Computed values

Q: What does DFT (r2SCAN) give for a Si dangling bond (backed by three O) with added H near the interface of SiO2 on Si(001) (3.1 Å into the amorphous SiO2 from interface 1) (remark: one site in one model; a lower structure may be missing; the same calculation in HSE06 missed its lab check)?
A: The binding energy (positive if bound) relative to interstitial H 2.3 Å into the amorphous SiO2 (Fermi level at the VBM of Si) is 3.23 eV and the binding energy (positive if bound) relative to interstitial H 2.3 Å into the amorphous SiO2 (Fermi level at mid-gap of Si) is 3.47 eV.